Calculated properties

Cd8S6TeSe (space group Pm); PBEsol; electron band mass 0.10 m₀